1. Si(100)-(2×1):H,OH with one of each on every dimer and all OH along the same edge of the row, C atom (in CH3; bonded to 3 H, and to Si of the surface) of reacted AlMe3 (split into C2H7AlO (with OH from the slab, on O) and CH3 (on Si)), surface concentration Γ = 0.85 nm⁻²: HSE06 ΔSCF on r2SCAN+rVV10 geometries (remark: its lab check passed, but had no case like this; other products may be lower) C 1s binding energy (referenced to the vacuum level of the adsorbate-free surface, calibrated to one measured line) 288.39 eV